Computed values

[LAK ΔSCF on r²SCAN geometries] amorphous phase of In-Ga-Zn-O with 1:3:6 cation stoichiometry, O atom (of a hydroxyl; neighbours Zn at 1.98 Å (which has 4 O), Zn at 2.05 Å (4 O), Zn at 2.08 Å (4 O); H at 0.997 Å; 1.0 Å from the defect) at interstitial H (charge +1; as a hydroxyl; nearest metals Zn at 2.4 Å, Zn at 2.4 Å, Zn at 2.5 Å, Ga at 2.6 Å and Zn at 2.6 Å) (remark: a learned potential made the glass; without the cell's charged background, about 0.2 eV higher per unit of positive charge): ΔBE(O 1s) relative to the O mean in the defect-free film = 1.25 eV
[HSE06 ΔSCF on r²SCAN geometries] amorphous In-Ga oxide (In:Ga = 3:1), O atom (neighbours Ga at 1.87 Å (which has 4 O), Ga at 1.92 Å (4 O), In at 2.33 Å (6 O), In at 2.34 Å (5 O); 2.58 Å from the defect) at an O vacancy (charge +2; the missing O was bonded to 2 In and 2 Ga; nearest metals Ga at 2.2 Å, Ga at 2.3 Å, In at 2.3 Å, In at 2.4 Å and Ga at 3.6 Å) (remark: not checked against measurements; a learned potential made the glass; without the cell's charged background, about 0.2 eV higher per unit of positive charge): ΔBE(O 1s) relative to the O mean in the defect-free film = 0.95 eV
[r²SCAN ΔSCF] monoclinic gallium oxide, pair made of a Be-on-Ga substitution and Li in an interstitial position (Be_Ga–Liᵢ), charge 0, on the Ga site with 4 O at 1.84 to 1.87 Å, atom: O with 1 Be at 1.59 Å, 1 Li at 1.79 Å and 2 Ga at 1.97 Å, 1.6 Å from the defect (remark: such values missed their lab check): O 1s XPS chemical shift vs. the equivalent site in the defect-free crystal = 0.19 eV, O 1s BE shift referenced to the mean over O sites in the pristine host = -0.03 eV, O 1s initial-state CLS vs. the equivalent site in defect-free bulk = -0.13 eV, final-state contribution to the O 1s core-level shift relative to the same site in the perfect crystal = 0.32 eV
[r²SCAN ΔSCF on HSE06 geometries] amorphous Al₂O₃ film on bixbyite-phase In₂O₃(001), O atom (bonded to 1 H at 0.99 Å and 2 In at 2.26 to 2.30 Å; bonded to the added H; 4.5 Å into the bixbyite In2O3 from the interface) at Mg on In's site with added H (charge 0; 3.8 Å into the bixbyite In2O3 from the interface) in a stack (remark: atoms' shifts narrowly missed their lab check; one small model of the interface): core-level O 1s binding-energy shift (relative to the mean line inside the bixbyite In2O3 without the defect) = 1.53 eV